transition-state theory on optB88-vdW//r2SCAN+rVV10 run on amorphous SiO2 surface with an OH density of 4.1 nm⁻², reaction O-H* + Hf(OtBu)4 → O-Hf(OtBu)3* + tBuOH (Hf(OtBu)4 = tetrakis(tert-butoxo)hafnium) at a full inhibitor layer of butylphosphonic acid (bound by BuPO3H2 + OH* → PC4H10O3* + H2O; 3.4 per nm²), 1.45 nm² surface unit cell, gas-phase pressure of 10 Pa (remark: not checked against measurements; crowded by its periodic images; from a constrained structure, not a true saddle; one patch of a glass that a learned potential made; other bonds change too; the final products' energy is unknown; the slab has a lower form; with estimated vibrations) finished: base-10 logarithm of the per-site net rate in s⁻¹ at 150 °C, assuming no competing reactions = -74.9, base-10 logarithm of the per-site net rate in s⁻¹ at 250 °C, assuming no competing reactions = -62.1, base-10 logarithm of the per-site net rate in s⁻¹ at 350 °C, assuming no competing reactions = -53.5